- wurtzite Al₀.₇₅Sc₀.₂₅N with hafnium substituted on 6.25% of cation sites and a compensating cation-vacancy concentration of 2.08% of cation sites, (0001) film at +1% biaxial strain, one quasi-random Al32Sc12Hf3N48 cell, lowest unconstrained path found for polarization reversal in 48 formula units: HSE06 on r²SCAN+rVV10 geometries calculated band gap (at the transition state) 3.7 eV
- wurtzite ZnO with tin substituted on 2.08% of cation sites and a compensating cation-vacancy concentration of 2.08% of cation sites, stress-free, one quasi-random Zn46SnO48 cell: HSE06 on r²SCAN+rVV10 geometries (remark: this method missed its lab check) calculated band gap (counting any defect levels) 2.2 eV
- 1L CdCl₂ on 1L ZrSe₂ in parallel orientation with AbC BcA registry, sites lettered from the bottom, anions in capitals, strained to a common lattice: HSE06 on r²SCAN+rVV10 geometries (remark: not checked against measurements) calculated band gap 1.2 eV
- orthorhombic antipolar ZrO₂ (space group No. 61, Pbca) containing thulium on 18.8% of its cation sites and charge-balancing oxygen vacancies on 4.69% of its O sites, stress-free, one quasi-random Zr26Tm6O61 cell: HSE06 on r²SCAN+rVV10 geometries (remark: not checked against measurements; a more distorted form of the stress-free antipolar phase is lower; 4f levels left out) calculated band gap (counting any defect levels) 5.2 eV